{"formula": "HfV2SSe5", "sg": "P3m1, No. 156", "xc": "DFT-LDA", "remark": "doubtful: it includes the strain energy of another functional's geometry", "ΔH_f [eV atom⁻¹]": -0.91}
{"formula": "Ba4ClF7", "sg": "Pm, No. 6", "xc": "mBEEF", "ΔH_f [eV atom⁻¹]": -3.97}
{"formula": "Ti6AuPd", "sg": "Pm-3", "xc": "DFT (PBEsol)", "ΔH_f [eV atom⁻¹]": -0.39}
{"formula": "CdMg4Se4Te", "sg": "Imm2", "xc": "DFT (PBEsol)", "ΔH_f [eV atom⁻¹]": -1.02}
{"formula": "Y3Sc3RhSi2", "sg": "P-62m, No. 189", "xc": "r2SCAN meta-GGA", "ΔH_f [eV atom⁻¹]": -0.73}
{"formula": "MoWC2", "sg": "P6_3/mmc, No. 194", "xc": "HSE06 hybrid DFT", "remark": "doubtful: it includes the strain energy of another functional's geometry", "ΔH_f [eV atom⁻¹]": -0.04}
{"formula": "ScGaN2", "sg": "Pmmn", "xc": "rev-vdW-DF2", "remark": "doubtful: it includes the strain energy of another functional's geometry", "ΔH_f [eV atom⁻¹]": -1.15}
{"formula": "V2MoMn", "sg": "F-43m, No. 216", "xc": "MACE-MPA-0 (machine-learned potential)", "ΔH_f [eV atom⁻¹]": -0.12}
{"formula": "GeNi3Si2", "sg": "P4mm, No. 99", "xc": "DFT-LDA", "ΔH_f [eV atom⁻¹]": -0.28}
{"formula": "Ba2MgS3", "sg": "Immm, No. 71", "xc": "SOGGA11", "ΔH_f [eV atom⁻¹]": -1.60}
{"formula": "PdIn2", "sg": "Fm-3m, No. 225", "xc": "RPA@r2SCAN", "ΔH_f [eV atom⁻¹]": -0.45}
{"formula": "Ba2AuO3", "sg": "Immm, No. 71", "xc": "HSE06 hybrid DFT", "ΔH_f [eV atom⁻¹]": -1.80}
{"formula": "Mg3Zr2TiN6", "sg": "C2/m, No. 12", "xc": "DFT (PBEsol)", "ΔH_f [eV atom⁻¹]": -1.46}
{"formula": "GaAlSb2", "sg": "C2/m, No. 12", "xc": "DFT (PBEsol)", "ΔH_f [eV atom⁻¹]": -0.01}
{"formula": "Si3As4", "sg": "P-43m", "xc": "r2SCAN meta-GGA", "ΔH_f [eV atom⁻¹]": -0.06}
{"formula": "Ba2Ag2Bi2SeS5", "sg": "Pm, No. 6", "xc": "MS2", "remark": "doubtful: it includes the strain energy of another functional's geometry", "ΔH_f [eV atom⁻¹]": -0.94}
{"formula": "LuOF", "sg": "P2_1/c, No. 14", "xc": "DFT (PBEsol)", "ΔH_f [eV atom⁻¹]": -3.86}
{"formula": "Ti4InN2S", "sg": "P-6m2, No. 187", "xc": "SevenNet-l3i5 (machine-learned potential)", "ΔH_f [eV atom⁻¹]": -1.39}
{"formula": "AlB2-type TaB2", "sg": "P6/mmm, No. 191", "xc": "DFT (PBEsol)", "ΔH_f [eV atom⁻¹]": -0.71, "observed": "formation enthalpy -209.3 kJ/mol (298 K)"}
{"formula": "LaPdAs", "sg": "P6_3/mmc, No. 194", "xc": "DFT (PBEsol)", "ΔH_f [eV atom⁻¹]": -1.26}
{"formula": "Li2YLuS4", "sg": "I-4m2, No. 119", "xc": "DFT (PBEsol)", "ΔH_f [eV atom⁻¹]": -1.89}
{"formula": "InAl2PAs2", "sg": "Immm", "xc": "r2SCAN-L", "remark": "doubtful: it includes the strain energy of another functional's geometry", "ΔH_f [eV atom⁻¹]": -0.19}
{"formula": "In3Al2Sb5", "sg": "R3m", "xc": "r2SCAN meta-GGA", "ΔH_f [eV atom⁻¹]": -0.24}
{"formula": "Pd2Au2Al", "sg": "I4/mmm", "xc": "optB88-vdW", "ΔH_f [eV atom⁻¹]": -0.50}